Calculations on H2 adsorbed on a full inhibitor layer of octylphosphonic acid (bound by OctPO3H2 + OH* → PC8H18O3* + H2O; 4.1 per nm²) on a-SiO2 (4.1 OH/nm²) (surface cell area 1.45 nm²) with optB88-vdW//r2SCAN+rVV10 (remark: r2SCAN+rVV10 missed its lab check on layers' densities and losses; one patch of a glass that a learned potential made; the reference surface relaxed to a lower form; the slab has a lower form) yield a molecular adsorption energy (negative if bound) of -0.09 eV.
Calculations on HfCl4 adsorbed on a full inhibitor layer of butanethiol (bound by BuSH → C4H9S* + ½ H2; 6.5 per nm²) on bare NiAl(110) (0.92 nm² cell) with r2SCAN+rVV10 (remark: not checked against measurements) yield a molecular adsorption energy (negative if bound) of -0.33 eV.
Calculations on MoCl5 adsorbed on a full inhibitor layer of 2,2,6,6-tetramethyl-3,5-heptanedione (enol) (bound by Hthd → C11H19O2* + ½ H2; 1.7 per nm²) on TiN (100), bare (surface cell area 1.78 nm²) with r2SCAN+rVV10 (remark: not checked against measurements) yield a molecular adsorption energy (negative if bound) of -5.58 eV.
Calculations on bis(1-dimethylamino-2-propoxo)nickel adsorbed on clean (0001) facet of Ru (surface cell area 1.57 nm²) with RPBE//r2SCAN+rVV10 (remark: not checked against measurements; the adsorbed molecule has a nearly broken bond) yield a molecular adsorption energy (negative if bound) of 0.21 eV.
With HSE06-D3(BJ)//r2SCAN+rVV10, we obtain for tetrakis(dimethylamido)hafnium adsorbed on a full inhibitor layer of phenylphosphonic acid (bound by PhPO3H2 + OH* → PC6H5O3* + H* + H2O; 3.3 per nm²), less one molecule per cell, on a-HfO2 (6.7 OH/nm²) (surface cell area 1.19 nm²) (remark: not checked against measurements; one patch of a glass that a learned potential made) a molecular adsorption energy (negative if bound) of -1.12 eV.
Calculations on bis(cyclopentadienyl)ruthenium adsorbed on 2×1-reconstructed Si(100) with both atoms of each dimer terminated by one Cl apiece (surface cell area 1.18 nm²) with r2SCAN+rVV10 (remark: not checked against measurements) yield a molecular adsorption energy (negative if bound) of -0.58 eV.
Calculations on tricarbonyl(trimethylenemethane)ruthenium adsorbed on a full inhibitor layer of 1,2-ethanedithiol (bound by ethanedithiol + NH2* → C2H5S2* + NH3; 3.4 per nm²), less one molecule per cell, on amorphous Si3N4 with 4.3 NH2 and 4.3 NH per nm² (1.16 nm² cell) with rev-vdW-DF2//r2SCAN+rVV10 (remark: not checked against measurements; one patch of a glass that a learned potential made; the reference layer relaxed to a lower form; the slab has a lower form) yield a molecular adsorption energy (negative if bound) of -0.69 eV.
With rev-vdW-DF2//r2SCAN+rVV10, we obtain for H2 adsorbed on amorphous WO3 with 4.1 OH per nm² (a model of tungsten's native oxide), carrying the product of O-H* + Ru(tmm)(CO)3 → O-Ru(CO)3(tmm·H)* (surface cell area 1.46 nm²) (remark: not checked against measurements; one patch of a glass that a learned potential made) a molecular adsorption energy (negative if bound) of -0.08 eV.
With optB88-vdW//r2SCAN+rVV10, we obtain for tricarbonyl(trimethylenemethane)ruthenium adsorbed on a full inhibitor layer of butanethiol (bound by BuSH + OH* → C4H9S* + H2O; 5.8 per nm²) on hydroxylated hexagonal La2O3(0001), with 10.0 OH per nm² (1.20 nm² cell) (remark: not checked against measurements; the slab has a lower form; the surface has many forms, and lower ones may exist) a molecular adsorption energy (negative if bound) of -0.48 eV.
With optB88-vdW//r2SCAN+rVV10, we obtain for SiH3(NSi2H6) adsorbed on a full inhibitor layer of aniline (bound by aniline → C6H6N* + ½ H2; 2.7 per nm²), less one molecule per cell, on bare W(110) (1.48 nm² cell) (remark: not checked against measurements) a molecular adsorption energy (negative if bound) of -3.12 eV.
Calculations on H2 adsorbed on AlN(0001), with NH2 on three in four of the top Al atoms and NH3 on the rest, carrying the product of Mo(MeCp)(CO)2(NO) → Mo(MeCp)(CO)(NO)* + CO (surface cell area 1.00 nm²) with HSE06-D3(BJ)//r2SCAN+rVV10 (remark: not checked against measurements; the polar slab has an unscreened field) yield a molecular adsorption energy (negative if bound) of -0.14 eV.
With r2SCAN+rVV10, we obtain for MoCl5 adsorbed on a full inhibitor layer of (dimethylamino)trimethylsilane (bound by SiMe3(NMe2) → SiC3H9* + C2H6N*; 1.1 per nm²), less one molecule per cell, on (2×1) oxygen-covered Mo(110) surface (½ ML in threefold sites) (surface cell area 1.82 nm²) (remark: not checked against measurements) a molecular adsorption energy (negative if bound) of -3.00 eV.